First-principles data

ZnAg$_4$Mg$_3$ (No. 139) by r²SCAN → ΔH$_f$ -0.17 eV per atom
W$_3$GeSi$_5$ (No. 107) by r²SCAN → ΔH$_f$ -0.23 eV per atom
LuB$_3$O$_6$ (No. 4) by r²SCAN → ΔH$_f$ -2.89 eV per atom
N$_3$S$_4$Br (No. 11) by r2SCAN+D4 → ΔH$_f$ 0.39 eV per atom